Simulation summary

r2SCAN run on amorphous InGaZnO₄ quenched at 3 K/ps, O atom (neighbours Ga at 1.95 Å (which has 4 O), Ga at 2.00 Å (4 O), In at 2.07 Å (4 O), Zn at 2.11 Å (5 O); 2.44 Å from the defect) at an O vacancy (charge +2; the missing O was bonded to 2 In, 1 Ga and 1 Zn; nearest metals Zn at 2.0 Å, In at 2.4 Å, Ga at 2.6 Å, In at 2.8 Å and Zn at 3.2 Å) (remark: not checked against measurements; a learned potential made the glass; without the cell's charged background, about 0.2 eV higher per unit of positive charge; with the core hole its sign may differ) finished: initial-state oxygen 1s core-electron binding energy minus its mean value in the film without defects = 1.19 eV, defect-induced initial-state shift in the O 1s binding energy of the same atom = 0.74 eV
r²SCAN+rVV10 run on free-standing (101) slab of polar orthorhombic (Pca21) HfO₂ with 8 cation layers, polar axis [001], NH₃-covered surfaces (3 NH₃/36 Å² each) (remark: not checked against measurements; it may have no barrier to the lower form; only metastable) finished: effective coordination number in cation layer 7, counted from the positively polarized surface = 6.4, effective coordination number in cation layer 8, counted from the positively polarized surface = 5.9